When MoZnTeO6 (#18) is calculated with r2SCAN+D4 (remark: without LO-TO splitting), the highest optical phonon frequency at Γ is 982 cm⁻¹. We ran r²SCAN on ordered Ba0.5Sr0.5O (#166) (remark: without LO-TO splitting) and found that its highest optical phonon frequency at Γ is 411 cm⁻¹. We ran r²SCAN on melilite-type ZnCa2Si2O7 (remark: without LO-TO splitting) and found that its highest optical phonon frequency at Γ is 1026 cm⁻¹. We ran r²SCAN on SnGa2ZnP4 (#121) (remark: without LO-TO splitting) and found that its highest optical phonon frequency at Γ is 374 cm⁻¹. When HfZr3O8 (I-42m) is calculated with r²SCAN (remark: without LO-TO splitting), the highest optical phonon frequency at Γ is 708 cm⁻¹. We ran HSE on Nb4Ag2O11 (#9) (remark: without LO-TO splitting) and found that its highest optical phonon frequency at Γ is 893 cm⁻¹. We ran r²SCAN on ordered Hf0.5Zr0.5O2 (#2) (remark: without LO-TO splitting) and found that its highest optical phonon frequency at Γ is 759 cm⁻¹. When MnSc2O4 (Fd-3m) is calculated with r2SCAN+U (remark: without LO-TO splitting), the highest optical phonon frequency at Γ is 629 cm⁻¹.